DFT results

At the LAK on r2SCAN geometries level, an H atom (of a hydroxyl; nearest O at 0.978 and 2.09 Å; its O has In at 2.11 Å (which has 5 O), Ga at 2.18 Å (5 O), In at 2.29 Å (5 O)) at interstitial H (charge -1; as a hydroxyl; nearest metals Ga at 2.5 Å, In at 2.6 Å, In at 2.7 Å, Ga at 2.8 Å and In at 3.5 Å) in amorphous In-Ga oxide (In:Ga = 2:1) (remark: such values missed their lab check, which had only other elements; a learned potential made the glass; it may ionize in a larger cell; metals trap two of the electrons, and in HSE06 such forms are almost never as stable as charge +1) shows a nuclear quadrupole coupling constant C_Q of ²H of 0.256 MHz and a η (EFG) of 0.05.
According to rev-vdW-DF2, HI/NbSi₂(10-12) (Si-terminated, Si precoverage 9.8 nm⁻²) (surface cell area 1.53 nm²) (remark: this method missed its lab check on clean surfaces; an adsorbed state may be short-lived) has an adsorption energy (negative values indicate binding) of -0.33 eV.
According to HSE06 on r2SCAN+rVV10 geometries, monoclinic HfO₂ (P21/c) alloyed with Y and Mo at 12.5% and 6.25% of the metal sites, respectively (stress-free, Hf₂₆Y₄Mo₂O₆₄ SQS supercell, one configuration) (remark: not checked against measurements) has a theoretical energy band gap (counting any defect levels) of 2.94 eV.
At the HSE06-D3(BJ)//r2SCAN+rVV10 level, the ligand transfer F* + AlCl(CH3)2 → Cl* + AlF(CH3)2, which hands Cl to a top Sn atom (originally bonded to 6 F) on SnF₄(001) (1.65 nm² surface cell) (remark: r2SCAN+rVV10 missed its lab check on barriers; a higher saddle may lie on the way) shows an intrinsic barrier from the adsorbed state of 0.32 eV, an energy of the TS referenced to the separated reactants of -1.00 eV, an E_a,rev (from the adsorbed products) of 0.64 eV and a max_(i<j) (E_j − E_i) along the reaction path, including desorption of 1.06 eV.